Calculated properties

crystal, case, functional, DOS near EF (about ±0.2 eV) [states/eV per atom], mean carrier speed at the Fermi energy [10⁵ m/s], energy relative to the unstrained structure [meV atom⁻¹], σ_uniaxial (tensile > 0) [GPa]
half-Heusler MgAuSn, uniaxially strained by +2.4% along [110], GGA-PBEsol, 0.345, 9.754, 3.781, 2.160